{"compound": "clean W(110) surface", "system": "reaction Hf(NMe2)4 → Hf(NMe2)3* + NMe2* (Hf(NMe2)4 = tetrakis(dimethylamido)hafnium) at a full inhibitor layer of methanethiol (bound by MeSH → CH3S* + ½ H2; 8.1 per nm²), less one molecule per cell,, 1.48 nm² supercell", "method": "r2SCAN+rVV10", "remark": "not checked against measurements; a higher saddle may lie on the way; an unconfirmed saddle; the inhibitors move aside, over an unknown barrier; the reference layer relaxed to a lower form", "apparent barrier (transition state vs. separated reactants) [eV]": 2.59, "transition-state energy relative to the adsorbed state [eV]": 3.42, "E_TS(inhibited) − E_TS(uninhibited), each at its best site [eV]": 6.18}
{"compound": "amorphous SiO2 with one OH group to six Si (modelled as Si36O75H6)", "system": "reaction Si-O + H2O → Si-OH + H-O of one molecule with one Si-O bond, at one 1.63 Å bond picked for a low transition state, with the attacked Si bonded to 4 O, and the leaving O to 2 Si at an angle of 138° to the bond", "method": "rev-vdW-DF2 on r2SCAN+rVV10 geometries", "remark": "barely checked against measurements; the glass is a bond-switching model; probably about 0.2 eV too low, to judge by coupled cluster on molecules", "transition-state energy relative to the gas-phase molecule and pristine glass [eV]": 0.40, "activation barrier ΔE‡ referenced to the molecule's most stable precursor state at the bond [eV]": 0.73}
{"compound": "amorphous Si3N4 surface with 4.3 NH2 nm⁻² and 4.3 NH nm⁻²", "system": "reaction N-H* + HfI4 → N-HfI3* + HI, 1.16 nm² supercell", "method": "optB88-vdW//r2SCAN+rVV10", "remark": "r2SCAN+rVV10 missed its lab check on barriers; its edge-sharing tetrahedra may be unusually reactive; one patch of a glass that a learned potential made; the slab has a lower form", "apparent barrier (transition state vs. separated reactants) [eV]": -1.32}
{"compound": "a-Al2O3 slab with 7.2 surface OH per nm²", "system": "reaction C6H13S* + H2 → HexSH + H* at a full inhibitor layer of hexanethiol (bound by HexSH + OH* → C6H13S* + H2O; 4.5 per nm²), 1.11 nm² supercell", "method": "ωB97M-V//r2SCAN+rVV10", "remark": "r2SCAN+rVV10 missed its lab check on layers' densities and losses; one patch of a glass that a learned potential made; the slab has a lower form", "apparent barrier (transition state vs. separated reactants) [eV]": 1.91, "reaction energy from the separated reactants to the separated products [eV]": 1.54}
{"compound": "phosphosilicate glass with one P to eight Si (modelled as Si32P4O74)", "system": "reaction Si-O + HF → Si-F + H-O of one molecule with one Si-O bond, at one 1.62 Å bond picked as typical, with the attacked Si bonded to 4 O, and the leaving O to 2 Si at an angle of 148° to the bond", "method": "PBE0-D3(BJ) on r2SCAN+rVV10 geometries", "remark": "barely checked against measurements; the glass is a bond-switching model; probably about 0.2 eV too low, to judge by coupled cluster on molecules", "transition-state energy relative to the gas-phase molecule and pristine glass [eV]": 1.25, "activation barrier ΔE‡ referenced to the molecule's most stable precursor state at the bond [eV]": 1.43}
{"compound": "amorphous SiOCN (hydrogen content 11 at.%, cell composition Si40O40N18C10H14)", "system": "reaction Si-N + NH3 → Si-NH2 + H-N of one molecule with one Si-N bond, site-averaged over 3 representative bonds", "method": "PBE0-D3(BJ) on r2SCAN+rVV10 geometries", "remark": "barely checked against measurements; the glass is a bond-switching model; probably about 0.2 eV too low, to judge by coupled cluster on molecules; at some sites the attacked bond doesn't fully break; at some sites a higher saddle may lie on the way", "transition-state energy relative to the gas-phase molecule and pristine glass [eV]": 2.72}
{"compound": "amorphous SiO2 with 4.1 OH per nm²", "system": "reaction O-[C5H15N2Si]* + Hf(NMe2)4 → O-Hf(NMe2)3* + [C5H15N2Si]NMe2 (Hf(NMe2)4 = tetrakis(dimethylamido)hafnium) at a full inhibitor layer of tris(dimethylamino)(methyl)silane (bound by SiMe(NMe2)3 + H* → SiC5H15N2* + C2H7N; 1.4 per nm²), less one molecule per cell,, 1.45 nm² cell", "method": "ωB97M-V//r2SCAN+rVV10", "remark": "not checked against measurements; one patch of a glass that a learned potential made; the slab has a lower form", "apparent barrier (transition state vs. separated reactants) [eV]": 0.39, "transition-state energy relative to the adsorbed state [eV]": 1.64, "energy of the adsorbed products relative to the separated reactants [eV]": -0.63, "reaction energy from the separated reactants to the separated products [eV]": -0.18}
{"compound": "clean Mo(110) surface", "system": "reaction Mo(MeCp)(CO)2(NO) → O* + C8H7MoNO2* (Mo(MeCp)(CO)2(NO) = dicarbonyl(methylcyclopentadienyl)(nitrosyl)molybdenum) at a full inhibitor layer of butanethiol (bound by BuSH → C4H9S* + ½ H2; 5.9 per nm²), less one molecule per cell,, 1.54 nm² supercell", "method": "r2SCAN+rVV10", "remark": "not checked against measurements; the inhibitors move aside, over an unknown barrier; the top may be a constrained point on the way into the layer", "apparent barrier (transition state vs. separated reactants) [eV]": 0.41, "E_TS(inhibited) − E_TS(uninhibited), each at its best site [eV]": 7.19}
{"compound": "clean Ru(0001) surface", "system": "reaction Ru(dmbd)(CO)3 → Ru(dmbd)(CO)2* + CO* (Ru(dmbd)(CO)3 = tricarbonyl(2,3-dimethylbutadiene)ruthenium) at a full inhibitor layer of (dimethylamino)trimethylsilane (bound by SiMe3(NMe2) → SiC5H14N* + ½ H2; 1.9 per nm²), 1.57 nm² supercell", "method": "r2SCAN+rVV10", "remark": "not checked against measurements; from a constrained structure, not a true saddle; the inhibitors move aside, over an unknown barrier; the top may be a constrained point on the way into the layer", "apparent barrier (transition state vs. separated reactants) [eV]": 0.67}
{"compound": "amorphous WO3, OH coverage 4.1 nm⁻² (native WOx model)", "system": "reaction [C4H12NSi]H* + Ru(EtCp)2 → [C4H12NSi]Ru(EtCp)* + EtCpH (Ru(EtCp)2 = bis(ethylcyclopentadienyl)ruthenium) at a full inhibitor layer of bis(dimethylamino)dimethylsilane (bound by SiMe2(NMe2)2 + 2 H* → SiC4H13N* + C2H7N; 2.0 per nm²), less one molecule per cell,, 1.46 nm² supercell", "method": "r2SCAN+rVV10", "remark": "not checked against measurements; one patch of a glass that a learned potential made", "apparent barrier (transition state vs. separated reactants) [eV]": 2.36, "transition-state energy relative to the adsorbed state [eV]": 3.45, "energy of the adsorbed products relative to the separated reactants [eV]": 1.39}
{"compound": "borophosphosilicate glass with three B and two P to 14 Si (modelled as Si28B6P4O75)", "system": "reaction P-O + HF → P-F + H-O of one molecule with one P-O bond, lowest found in a search over such bonds", "method": "PBE0-D3(BJ) on r2SCAN+rVV10 geometries", "remark": "barely checked against measurements; the glass is a bond-switching model; probably about 0.2 eV too low, to judge by coupled cluster on molecules; the molecule may have easier ways to react; a higher saddle may lie on the way; the H passes by way of another atom", "transition-state energy relative to the gas-phase molecule and pristine glass [eV]": 0.50}
{"compound": "clean Cu(111) surface", "system": "reaction RuCp2 → C10H9Ru* + H* (by C-H scission; RuCp2 = bis(cyclopentadienyl)ruthenium) at a full inhibitor layer of 3-hexyne (bound by hexyne → C6H9* + ½ H2; 2.7 per nm²), less one molecule per cell,, 1.48 nm² supercell", "method": "optB88-vdW//r2SCAN+rVV10", "remark": "not checked against measurements; an unconfirmed saddle; the inhibitors move aside, over an unknown barrier", "apparent barrier (transition state vs. separated reactants) [eV]": 0.55, "transition-state energy relative to the adsorbed state [eV]": 1.54, "E_TS(inhibited) − E_TS(uninhibited), each at its best site [eV]": 0.14}
{"compound": "hydrogenated amorphous silicon nitride (SiN:H) with 20% H (modelled as Si44N62H26)", "system": "reaction Si-N + NH3 → Si-NH2 + H-N of one molecule with one Si-N bond, at one 1.79 Å bond picked for a low transition state and for a low product, with the attacked Si bonded to 1 H and 3 N, and the leaving N to 1 H and 2 Si at angles of 109° and 136° to the bond", "method": "r2SCAN+rVV10", "remark": "barely checked against measurements; the glass is a bond-switching model; probably about 0.2 eV too low, to judge by coupled cluster on molecules; includes a lasting rearrangement of the glass", "transition-state energy relative to the gas-phase molecule and pristine glass [eV]": 0.16}
{"compound": "bare Pt(111)", "system": "reaction Hf(NMe2)4 → C8H23HfN4* + H* (by C-H scission; Hf(NMe2)4 = tetrakis(dimethylamido)hafnium) at a full inhibitor layer of aniline (bound by aniline → aniline*; 1.8 per nm²), 1.67 nm² cell", "method": "r2SCAN+rVV10", "remark": "not checked against measurements", "apparent barrier (transition state vs. separated reactants) [eV]": -0.27, "transition-state energy relative to the adsorbed state [eV]": 0.99, "E_TS(inhibited) − E_TS(uninhibited), each at its best site [eV]": 3.25, "energy of the adsorbed products relative to the separated reactants [eV]": -1.02}
{"compound": "amorphous Ta2O5 with 4.7 OH per nm²", "system": "reaction O-[C4H12NSi]* + MoO2Cl2 → O-MoOCl2(O[C4H12NSi])* at a full inhibitor layer of bis(dimethylamino)dimethylsilane (bound by SiMe2(NMe2)2 + H* → SiC4H12N* + C2H7N; 3.1 per nm²), 1.27 nm² cell", "method": "r2SCAN+rVV10", "remark": "not checked against measurements; one patch of a glass that a learned potential made; the slab has a lower form", "apparent barrier (transition state vs. separated reactants) [eV]": 1.25, "transition-state energy relative to the adsorbed state [eV]": 2.17, "energy of the adsorbed products relative to the separated reactants [eV]": -0.17}
{"compound": "hydroxylated monoclinic ZrO2(-111), with 4.5 bridging OH per nm²", "system": "reaction O-H* + Ru(EtCp)2 → O-Ru(EtCp)* + EtCpH (Ru(EtCp)2 = bis(ethylcyclopentadienyl)ruthenium) at a full inhibitor layer of bis(dimethylamino)dimethylsilane (bound by SiMe2(NMe2)2 + H* → SiC4H12N* + C2H7N; 2.3 per nm²), 1.33 nm² cell", "method": "ωB97M-V//r2SCAN+rVV10", "remark": "not checked against measurements; from a constrained structure, not a true saddle; the reference layer relaxed to a lower form", "apparent barrier (transition state vs. separated reactants) [eV]": 6.29, "transition-state energy relative to the adsorbed state [eV]": 6.96, "E_TS(inhibited) − E_TS(uninhibited), each at its best site [eV]": 5.28}